{"formula": "rutile germanium dioxide", "sg": "P4_2/mnm", "case": "vanadium dopant on a Ge site, charge -1, spin 1, about D2h symmetry, nucleus: Ge with 6 O at 1.84 to 1.92 Å, 3.44 Å from the atom with the most spin, mean of 4 alike", "xc": "hybrid DFT (HSE06)", "remark": "the isotropic part lacks core polarization", "⁷³Ge A-tensor principal component with the smallest absolute value [MHz]": -3.41, "principal HFCC A(⁷³Ge), intermediate in magnitude [MHz]": -3.42, "⁷³Ge principal hyperfine coupling constant (largest in magnitude) [MHz]": -3.89}
{"formula": "germanium-I", "case": "H(i)–Si(Ge) center, at the measured lattice, charge 0, spin 1/2, about C3v symmetry, nucleus: Ge with 1 H at 1.74 Å and 3 Ge at 2.41 to 2.42 Å, with the most spin", "xc": "hybrid DFT (HSE06)", "remark": "this charge is never the stable one; probably depends on the cell's size; the isotropic part lacks core polarization", "⁷³Ge A-tensor principal component with the smallest absolute value [MHz]": -61.6, "principal HFCC A(⁷³Ge), intermediate in magnitude [MHz]": -61.6, "⁷³Ge principal hyperfine coupling constant (largest in magnitude) [MHz]": -104}
{"formula": "zincblende Si0.5Ge0.5", "sg": "F-43m", "case": "Mn(i) defect, an ordered alloy, charge +2, spin 5/2, about Td symmetry, nucleus: Ge with 4 Si at 2.40 Å, 4.91 Å from the atom with the most spin, mean of 4 alike", "xc": "hybrid DFT (HSE06)", "remark": "the isotropic part lacks core polarization", "⁷³Ge A-tensor principal component with the smallest absolute value [MHz]": -0.61, "principal HFCC A(⁷³Ge), intermediate in magnitude [MHz]": -0.61, "⁷³Ge principal hyperfine coupling constant (largest in magnitude) [MHz]": -1.41}